Compound & Symmetry & Functional & Refractive index at long wavelengths & Electronic permittivity & Refractive index at 589 nm & Birefringence at long wavelengths & Birefringence at 589 nm & Onset of direct absorption at 1 per μm [eV] \\
\hline
K$_{2}$UTiTe$_{4}$ & P2/m, #10 & r2SCAN+rVV10 shifted to the HSE06 gap & 3.11 & 9.65 & 2.16 & 1.099 & 0.571 & 0.93 \\
V$_{3}$AsTe$_{3}$ & P6$_{3}$/m, #176 & r2SCAN shifted to the HSE06 gap & 6.01 & 36.1 & 3.17 & 0.956 & 0.595 & 0.27 \\